{"formula": "W₃Ta₅", "sg": "P4/mmm, tetragonal", "case": "Pb dopant on a Ta site (site 3 of 3), site fraction 1/20", "xc": "HSE06", "N(E) within ~0.4 eV of EF [states/eV per atom]": 0.695}
{"formula": "Ag₃Pt₂Pd₃", "sg": "Amm2, orthorhombic", "xc": "EAM (force field)", "Hill shear modulus [GPa]": 48.31, "modulus of elasticity (Hill average) [GPa]": 131.9, "highest zone-center phonon frequency of the computed cell [cm^-1]": 207.6, "Pt₅Ag₃–Pd₅Ag₃ mixing energy (Amm2 endmembers as reference) [meV atom⁻¹]": 31.14, "Voigt-Reuss-Hill Poisson ratio ν_VRH": 0.365, "longitudinal wave speed cL in a polycrystal [km s⁻¹]": 4.027}
{"formula": "SnAuNi₂", "sg": "I4/mmm, tetragonal", "xc": "HSE06", "remark": "doubtful", "N(E) within ~0.4 eV of EF [states/eV per atom]": 0.333}
{"formula": "Fe₄Ge(110) surface", "sg": "I4/m, tetragonal", "case": "slab thickness = 13.1 Å", "xc": "HSE12s", "calculated E_gap [eV]": 0.0}
{"formula": "Zn₂MgS₂Se", "sg": "P3m1, trigonal", "xc": "HSE06", "calculated largest energy gap near the Fermi level [eV]": 2.905, "calculated ε(lowest unoccupied) − ε(highest occupied) [eV]": 2.905}
{"formula": "Au₃FrSe₂", "sg": "C2/m, monoclinic", "xc": "GAM", "calculated E_gap [eV]": 2.5}
{"formula": "Co₂Mn₃", "case": "(001) thin film, ~9 Å thick ({11-21} of the parent hexagonal lattice), outermost Co replaced by Fe", "xc": "PBEsol", "remark": "doubtful", "E_vac − EF [eV]": 4.3}
{"formula": "Li₂TeCl₆", "sg": "P3̄1m, trigonal", "case": "isolated sheet, thickness of 3 layers", "xc": "HISS+SOC", "ionisation energy [eV]": 8.0}
{"formula": "FeNaCs₂Br₆", "sg": "I4/mmm, tetragonal", "xc": "PBEsol", "remark": "not the ground state", "largest local spin magnetic moment μ_spin [μB]": 3.839}
{"formula": "Ga₄V₂Hf", "sg": "I4/mmm, tetragonal", "case": "neutral Hf-site vacancy, 28-atom supercell", "xc": "r²SCAN", "N(E) within ~0.4 eV of EF [states/eV per atom]": 0.470}
{"formula": "Ga₂MnMg₆", "case": "(101̄0) thin film, ~14 Å thick, indexed on the ordered crystal's axes, outermost Ga replaced by In", "xc": "r²SCAN", "net magnetic moment μ [Bohr magnetons per atom]": 0.4}
{"formula": "Cu₂I₃(010) surface", "sg": "Cc, monoclinic", "case": "slab thickness = 18.4 Å", "xc": "r²SCAN", "calculated E_gap [eV]": 0.0}
{"formula": "VPt4", "sg": "C2/m", "case": "W substituting for V, 1 in 6", "xc": "r2SCAN+SOC", "N(E) within ~0.4 eV of EF [states/eV per atom]": 0.992}
{"formula": "RuPtO4", "sg": "P21/c", "case": "(010) surface, 9.0 Å film", "xc": "r²SCAN", "N(E) within ~0.2 eV of EF [states/eV per atom]": 0.631}
{"formula": "ZnBeTe₂", "sg": "Cm, monoclinic", "xc": "HSE06", "smallest interatomic separation [angstrom]": 2.434}
{"formula": "MoW₄Nb", "sg": "Amm2, orthorhombic", "case": "Ta dopant on a Nb site, site fraction 1/6", "xc": "PBEsol", "N(E) within ~0.4 eV of EF [states/eV per atom]": 0.435}
{"formula": "MnCuSrGe₂(100) surface", "sg": "I4̄m2, tetragonal", "case": "slab thickness = 6.3 Å", "xc": "HISS", "remark": "doubtful: it includes the strain energy of another functional's geometry", "surface energy γ [J/m^2]": 1.2}
{"formula": "BaCaMn4Bi4", "sg": "Pm", "xc": "PBEsol", "remark": "not the ground state", "CaMn₂Bi₂–BaMn₂Bi₂ mixing energy (P21/m endmembers as reference) [meV atom⁻¹]": 10.56, "Voigt-Reuss-Hill Poisson ratio ν_VRH": 0.274, "longitudinal wave speed cL in a polycrystal [km s⁻¹]": 3.045, "transverse wave speed cT in a polycrystalline solid [km s⁻¹]": 1.699, "Debye temperature from elastic wave velocities [K]": 192.1}
{"formula": "WTa₂Si₂", "sg": "P4/mbm, tetragonal", "case": "neutral Ta-on-W antisite, relative to the pure elements, supercell of 30 atoms", "xc": "r2SCAN+SOC", "formation energy E_f [eV]": -0.8}
{"formula": "RuLi₂Br₆", "sg": "P3̄1m, trigonal", "xc": "rVV10", "net magnetic moment μ [Bohr magnetons per atom]": 0.2}
{"formula": "InNiRhMg(110) surface", "sg": "F4̄3m, cubic", "case": "slab thickness = 8.8 Å", "xc": "r2SCAN+rVV10", "E_vac − EF [eV]": 4.5}
{"formula": "Ga₅As₄Sb", "sg": "I4̄, tetragonal", "case": "Cd dopant on a Ga site (next to 4 As), site fraction 1/20", "xc": "PBEsol", "remark": "doubtful", "energy of substitution [eV]": 0.8}
{"formula": "Ta4TiTl3", "sg": "Cmmm", "xc": "PET-OMat-S (machine-learned potential)", "Hill shear modulus [GPa]": 49.80, "modulus of elasticity (Hill average) [GPa]": 133.2, "highest zone-center phonon frequency of the computed cell [cm^-1]": 259.8, "Voigt-Reuss-Hill Poisson ratio ν_VRH": 0.337, "longitudinal wave speed cL in a polycrystal [km s⁻¹]": 3.717, "transverse wave speed cT in a polycrystalline solid [km s⁻¹]": 1.843}
{"formula": "B₅P₂AsSb₂(112̄0) surface", "sg": "R3m, rhombohedral", "case": "slab thickness = 5.2 Å", "xc": "PBEsol", "calculated E_gap [eV]": 0.0}